First-principles data

Within r²SCAN + SOC, W$_3$CoB$_3$ (Cmcm) (r2SCAN-relaxed structure, a < b < c) is found to have a mean Fermi velocity of 2.82 ×10⁵ m/s.